DFT results

Compound, Case, Theory, Remark, Result
Si2H6* + F* → SiH3SiH2* + HF* on Ir(211) predosed to 12.8 F per nm², supercell area of 1.09 nm², harmonic transition-state theory on r²SCAN+rVV10//rev-vdW-DF2, "the same calculation in rev-vdW-DF2 missed its lab check on clean surfaces' barriers; the layer rearranges into a higher form than its reference, and a lower one may exist; an adsorbed state may be short-lived; an adsorbate has partly split; an earlier saddle may be higher", log10 of the backward rate constant in site⁻¹ s⁻¹ at 300 °C and unit coverages -10.8
Mo(110) (clean surface), "F atom (bonded to C, and to Mo of the surface; one of 2 alike) of intact adsorbed CF2, 0.89 nm⁻² coverage", r²SCAN+rVV10, "at best metastable, as a reacted form is lower", d_F-C 1.41 Å; distance from adsorbate F to the bonded surface Mo atom 2.39 Å; vertical offset Δz from the highest non-H atom of the pre-adsorption surface 2.3 Å